Tl5BiTe4 (C2/m) was studied in r²SCAN, where its hole conductivity effective mass (directional harmonic mean) equals 0.268 m₀.
the lithium tin lead chloride Li2Sn3PbCl10 (P1, no. 1) was studied in MACE-MPA-0 (machine-learned potential), where its V/N equals 30.3 A^3/atom.
Within GGA-PBEsol, the point defect P_C in TlBC4N4 (thallium tetracyanoborate) (C2/c, no. 15) (1 in 16) (remark: doubtful: it relaxed to a cell whose proportions differ from the given one's by over 8%) is found to have a total magnetic moment per cell of 1 μB and a maximum site-projected spin moment of 0.304 μB.
A two-dimensional (2D) nanosheet of ZnSnSSe (R3m, no. 160) (3 layers) was studied in HSE06@PBE, where its computed direct band gap equals 1.777 eV.
Within HSE, the Co-Ni compound Co2Ni (I41/amd, no. 141) is found to have a computed bandgap of 0.00 eV.
Within r²SCAN, the point defect Zr_Ta in L12 Rh3Ta (Pm-3m, no. 221) (1 in 8) is found to have a density of states within about 0.4 eV of the Fermi energy of 0.598 states/eV per atom.
Within r²SCAN, Ga substituting for Si in RuNi3Si8 (Fmmm) (1 in 16) is found to have a density of states within about 0.4 eV of the Fermi energy of 0.234 states/eV per atom.
Within HSE, the neutral point defect He_i in double perovskite FeCa2SbO6 (40-atom cell) (remark: not the ground state) is found to have a computed widest DOS gap near the Fermi level E_F of 3.224 eV, a computed ε(lowest unoccupied) − ε(highest occupied) of 3.224 eV, a total magnetic moment per cell of 20 μB and a maximum site-projected spin moment of 4.183 μB.
A (100) slab of Ta-V-Ru compound Ta2VRu5 (Pbam, no. 55) (5.3 Å film) was studied in PET-OMat-S (machine-learned potential), where its specific surface energy equals 2.76 J/m^2.
A (100) slab of NpAsTe (P4/nmm, no. 129) (10.1 Å film) was studied in GGA-PBEsol, where its work function φ equals 4.04 eV.
Cs2RbK2LiBi2 (R3m) was studied in HSE, where its hole conductivity effective mass (directional harmonic mean) equals 1.083 m₀, its shear modulus (VRH average) equals 5.65 GPa, its E_Hill equals 14.49 GPa, its enthalpy of mixing ΔH_mix from the R-3m end members Rb3K2LiBi2 and Cs3K2LiBi2 equals -1.023 meV per atom, its ν_H equals 0.283 and its longitudinal acoustic velocity (polycrystalline average) equals 2.147 km s⁻¹.
Within LDA, the neutral point defect V_Al (site 1 of 2) in gallium aluminum selenide GaAl4Se7 (Pmn21, no. 31) (24-atom cell) (remark: doubtful: the average over energy may be far from the value at the Fermi level itself, and can even change the other way) is found to have a density of states within about 0.4 eV of the Fermi energy of 0.238 states/eV per atom.
Within PET-OMat-S (machine-learned potential), the neutral point defect Se_i in Y4AsSe3 (Cmmm, no. 65) (32-atom cell, from the pure elements) is found to have an energy of formation of 1.74 eV.
VMoNi12InGa (I4mm) was studied in r²SCAN, where its mass per unit volume equals 9.315 g cm⁻³, its ⟨d_NN⟩ equals 2.488 Å, its lattice constant a equals 5.085 Å, its unit-cell parameter c equals 14.29 Å, its avg. distance from In to its 12 NNs equals 2.590 Å and its avg. distance from Ga to its 12 NNs equals 2.554 Å.
Within GGA-PBEsol, a neutral Cl vacancy (2-fold site) in a sheet of LiZnCl3 (40-atom cell) is found to have a valence band maximum below the vacuum level of 5.77 eV.
Within GGA-PBEsol, SrPt3Si2 (P63/mmc) is found to have a computed bandgap of 0.00 eV.